DFT results

compound, case, functional, remark, result
reaction RhCp(CO)2* → RhCp(CO)* + CO* on Rh(211) precovered with 7.9 O per nm², supercell area of 1.78 nm², harmonic transition-state theory on r²SCAN+rVV10//rev-vdW-DF2, "the same calculation in rev-vdW-DF2 missed its lab check on clean surfaces' barriers; the layer rearranges into a higher form than its reference, and a lower one may exist; an adsorbate's ring lies on the surface, and has nearly left its metal; the barrier may be too high, as the path starts above the reactants' lowest state; the slab's lower magnetic state isn't used; may be too fast, as any rise to the separated fragments isn't counted", decadic logarithm of the forward rate coefficient in s⁻¹ at 200 °C 6.2; decadic logarithm of the forward rate coefficient in s⁻¹ at 300 °C 7.4; decadic logarithm of the forward rate coefficient in s⁻¹ at 400 °C 8.3
CH3NH* → CH3N* + H* on Pt(111), -, harmonic transition-state theory on r²SCAN+rVV10//rev-vdW-DF2, the same calculation in rev-vdW-DF2 missed its lab check on barriers, "decadic logarithm of the forward rate coefficient in s⁻¹ at 200 °C 3.6; decadic logarithm of the forward rate coefficient in s⁻¹ at 300 °C 5.3; decadic logarithm of the forward rate coefficient in s⁻¹ at 400 °C 6.5; common logarithm of the rate constant of the back reaction in s⁻¹ per site, at 300 °C and unit coverages 0.1"
dissociation of adsorbed SiH3N(CH3)2 into SiH2N(CH3)2* and H* on Si-terminated NbSi2(10-12) bearing 3.9 CH3O per nm², supercell area of 1.53 nm², harmonic transition-state theory on r²SCAN+rVV10//rev-vdW-DF2, "the same calculation in rev-vdW-DF2 missed its lab check on clean surfaces' barriers; an adsorbed state may be short-lived; the layer rearranges into a higher form than its reference, and a lower one may exist; may be too fast, as any rise to the separated fragments isn't counted", decadic logarithm of the forward rate coefficient in s⁻¹ at 200 °C 13.0; decadic logarithm of the forward rate coefficient in s⁻¹ at 300 °C 13.1; decadic logarithm of the forward rate coefficient in s⁻¹ at 400 °C 13.1
the reaction Ir(Me-amd)(CO)2* → Ir(CO)2* + Me-amd* on Ir(111) precovered with 5.6 NH per nm², "1.61 nm² cell, Me-amd: N,N'-dimethylacetamidinate", harmonic transition-state theory on RPBE//rev-vdW-DF2, "the layer has a lower arrangement that the search missed; the layer rearranges into a higher form than its reference, and a lower one may exist; the search may have missed a lower arrangement of the layer; may be too fast, as any rise to the separated fragments isn't counted; the reactant is unbound in this method, so this means little", decadic logarithm of the forward rate coefficient in s⁻¹ at 200 °C 11.0; decadic logarithm of the forward rate coefficient in s⁻¹ at 300 °C 11.5; decadic logarithm of the forward rate coefficient in s⁻¹ at 400 °C 11.9
the reaction Al(N(CH3)2)2(Cp)* → Al(N(CH3)2)2* + (Cp)* on Al-terminated Ni2Al3(10-11), -, harmonic transition-state theory on r²SCAN+rVV10//rev-vdW-DF2, "the same calculation in rev-vdW-DF2 missed its lab check on barriers; an adsorbate's ring lies on the surface, and has nearly left its metal", decadic logarithm of the forward rate coefficient in s⁻¹ at 200 °C 8.3; decadic logarithm of the forward rate coefficient in s⁻¹ at 300 °C 9.2; decadic logarithm of the forward rate coefficient in s⁻¹ at 400 °C 9.8
reaction Mo(C6H6)2* → Mo(cyclo[CCHCHCHCHCH])(C6H6)* + H* on Si-terminated tetragonal MoSi2(112) precovered with 19.4 Mo per nm², supercell area of 1.65 nm², harmonic transition-state theory on RPBE//rev-vdW-DF2, "the surface itself rearranges; an adsorbed state may be short-lived; the barrier may be far too high, as the path may not begin at the reactant's lowest pose; may be too fast, as any rise to the separated fragments isn't counted", decadic logarithm of the forward rate coefficient in s⁻¹ at 200 °C -2.2; decadic logarithm of the forward rate coefficient in s⁻¹ at 300 °C 0.5; decadic logarithm of the forward rate coefficient in s⁻¹ at 400 °C 2.5
the reaction Ru(C2H5)Cp(CO)2* → Ru(C2H5)(CO)2* + (Cp)* on Ru(0001) precovered with 3.1 C2H5 per nm², 1.59 nm² cell, harmonic transition-state theory on rev-vdW-DF2, "this method missed its lab check on clean surfaces' barriers; the barrier may be too high, as the path starts above the reactants' lowest state; the path may rise further; only an estimate, as no saddle converged; may be too fast, as any rise to the separated fragments isn't counted", decadic logarithm of the forward rate coefficient in s⁻¹ at 200 °C 5.9; decadic logarithm of the forward rate coefficient in s⁻¹ at 300 °C 7.2; decadic logarithm of the forward rate coefficient in s⁻¹ at 400 °C 8.2
the reaction AlH2(Me-amd)* → AlH2* + Me-amd* on Al/Ru-terminated RuAl(110), "Me-amd: N,N'-dimethylacetamidinate", harmonic transition-state theory on RPBE//rev-vdW-DF2, "only an estimate, as no saddle converged; further bonds break past the saddle", "decadic logarithm of the forward rate coefficient in s⁻¹ at 200 °C -19.3; decadic logarithm of the forward rate coefficient in s⁻¹ at 300 °C -14.2; decadic logarithm of the forward rate coefficient in s⁻¹ at 400 °C -10.7; common logarithm of the rate constant of the back reaction in s⁻¹ per site, at 300 °C and unit coverages -0.1; log10 of the fraction of gas-phase collisions with the surface that lead to reaction at 300 °C -5.0"